DFT results

We ran PBEsol on MgCd2Te3 (P3m1) (on the lattice of MgZn2Te3) and found that its reciprocal of the direction-averaged inverse hole effective mass is 0.273 m_e.
When MoCrO6 (Amm2) (+1.5% biaxial strain in the (001) plane) is calculated with r2SCAN, the reciprocal of the direction-averaged inverse hole effective mass is 1.549 m_e and the ⟨σ_∥⟩ (tension positive) is 2.623 GPa.
When clinopyroxene CaMgSi2O6 (+2% biaxial strain in the (001) plane) is calculated with r2SCAN, the reciprocal of the direction-averaged inverse hole effective mass is 1.980 m_e, the elastic strain energy is 5.696 meV atom⁻¹ and the ⟨σ_∥⟩ (tension positive) is 4.354 GPa.
We ran PBE on Cs2InBiBrCl5 (I4mm) (-2.25% uniaxial strain along [001], other dimensions held) and found that its reciprocal of the direction-averaged inverse hole effective mass is 0.152 m_e, its elastic strain energy is 2.105 meV atom⁻¹ and its σ_uniaxial (tensile > 0) is -0.722 GPa.